DFT results

| compound | symmetry | functional | ΔHf [eV/atom] |
|---|---|---|---|
| AlScSi2 | No. 164 | MACE-MPA-0 (machine-learned potential) | -0.33 |